Calculated properties

HfO2 (Pca21), F on O's site next to interstitial H, charge -1, spin 1/2, on the O site with 3 Hf at a mean 2.10 Å, about C1 symmetry, nucleus: Hf with 6 O at 2.10 to 2.41 Å, 1 F at 2.13 Å and 1 H at 2.19 Å, 3.52 Å from the atom with the most spin by r2SCAN on HSE06 geometries (remark: this charge is never the stable one; the electron may be partly the host's own) → atomic spin population (Voronoi partitioning) 0.182 electrons